Simulation summary

Within r2SCAN+rVV10 on rev-vdW-DF2 geometries, an ordered monolayer of the phosphonic acid C4H11O3P (R-PO(OH)2 → RPO3H* + ½ H2, R = butyl) on clean Al(111) (areal density 4.15 nm⁻², 2-molecule supercell) (remark: not checked against measurements) is found to have a surface work function prior to functionalisation of 4.15 eV.